| compound | system | theory | remark | ΔE_VBM with respect to the wurtzite phase (aligned at anion sites) [eV] | lowest unoccupied level relative to that of the wurtzite phase, aligned at the anions [eV] |
|---|---|---|---|---|---|
| beryllium and silicon co-doped zinc blende GaN, 25 at.% Be and 25 at.% Si on the cation sublattice | no applied stress, one SQS realization with cell contents Ga24Be12Si12N48 | HSE06 on r²SCAN+rVV10 geometries | not checked against measurements | -0.26 | -0.25 |
| AlN in the NaCl (B1) structure containing 4.17% lithium and 8.33% silicon on the metal sites | no applied stress, one SQS realization with cell contents Al42Si4Li2N48 | HSE06 on r²SCAN+rVV10 geometries | not checked against measurements | 0.03 | 0.43 |
| layered hexagonal (held flat) Zn0.67Mg0.33O with Ca on 8.33% of the cation sites | stress-free, one quasi-random Zn28Mg16Ca4O48 cell | HSE06 on r²SCAN+rVV10 geometries | not checked against measurements | 0.34 | 0.12 |
| zincblende Al0.75Sc0.25N with 2.08% of the anion sites occupied by As | no applied stress, one SQS realization with cell contents Al36Sc12N47As | HSE06 on r²SCAN+rVV10 geometries | not checked against measurements | 0.01 | -0.69 |